[LDA] PdNiGeSi (Pmc21): N(E) within ~0.2 eV of EF = 0.246 states/eV per atom
[PBEsol] monoclinic zirconium nitride fluoride(001) slab (P2_1/c), 10.6 Å film: average distance from each atom to its closest neighbor = 2.071 Å, slab thickness d between the centres of the outermost atoms = 9.873 Å, shortest interatomic distance d_min = 1.868 Å
[rev-vdW-DF2] monoclinic zirconium tin selenide ZrSn2Se6 (C2/m): length of lattice vector a = 14.20 Å, b = 3.830 Å, unit-cell edge length c = 8.923 Å, density = 5.642 g cm⁻³, average distance from each atom to its closest neighbor = 2.716 Å, lattice parameter β (conventional cell) = 103.3 deg
[PBEsol] monoclinic copper indium oxide (C2/m), under +0.75% of biaxial strain in the (11-20) plane: length of lattice vector a = 5.774 Å, b = 3.283 Å, unit-cell edge length c = 6.107 Å